Simulation summary

cubic Ar (100)/cubic ZnGa2O4 (100) stack by r2SCAN+rVV10 => interface dipole barrier -0.314 eV
LaOCl on MoO3 by r2SCAN+rVV10 => interfacial dipole step ΔV -0.0127 eV
F-43m AlAs(110) on P3121 GeO2(10-10) by r2SCAN+rVV10 => interface dipole barrier -1.12 eV
R-3 CaSnO3(0001) on R-3c TeO3(0001) by r2SCAN+rVV10 => interface dipole barrier -2.62 eV